Computed values

Al2TlSbO6 (space group C2/m) / r2SCAN+rVV10 / calculated density: 5.37 g/cc / energy of cohesion: 5.27 eV atom⁻¹
monoclinic double perovskite MnCoGd2O6 / DFT-PBE / calculated density: 7.68 g/cc / E_compound − E_competing phases: 37 meV per atom / energy of cohesion: 5.93 eV atom⁻¹
CrLi4N3 (space group Cmce) / DFT-r2SCAN / calculated density: 2.70 g/cc / E_compound − E_competing phases: 15 meV per atom / energy of cohesion: 3.80 eV atom⁻¹
CaPtC2N2 (space group P2_1/m) / DFT-r2SCAN / calculated density: 4.61 g/cc / E_compound − E_competing phases: 281 meV per atom / energy of cohesion: 5.83 eV atom⁻¹
RbNiCrF6 (space group F-43m) / DFT-r2SCAN / calculated density: 4.18 g/cc / energy of cohesion: 4.38 eV atom⁻¹
BeNaP (space group P6_3/mmc) / DFT-r2SCAN / calculated density: 2.04 g/cc / E_compound − E_competing phases: -111 meV per atom / energy of cohesion: 3.34 eV atom⁻¹
La2MnGaO6 (space group I4/m) / DFT-PBE / calculated density: 6.81 g/cc / E_compound − E_competing phases: 58 meV per atom / energy of cohesion: 5.96 eV atom⁻¹ / DOS at EF: 0.02 per eV per atom
Mg2Tm3Li5N6 (space group C2) / DFT-r2SCAN / calculated density: 6.39 g/cc / E_compound − E_competing phases: 69 meV per atom
FeLaGe3 (space group I4mm) / DFT-PBE / calculated density: 7.18 g/cc / E_compound − E_competing phases: -59 meV per atom / energy of cohesion: 4.60 eV atom⁻¹ / DOS at EF: 0.52 per eV per atom
PrGa2 (space group P6/mmm) / DFT-PBE / calculated density: 6.69 g/cc / E_compound − E_competing phases: -69 meV per atom / DOS at EF: 0.45 per eV per atom
LiTaN2 (space group I41/amd) / DFT-PBE / calculated density: 8.79 g/cc / E_compound − E_competing phases: -59 meV per atom / energy of cohesion: 6.15 eV atom⁻¹
Al15Ta2Ti3 (space group I4/mmm) / DFT-PBE / calculated density: 4.74 g/cc / E_compound − E_competing phases: 0 meV per atom / energy of cohesion: 4.55 eV atom⁻¹ / DOS at EF: 0.30 per eV per atom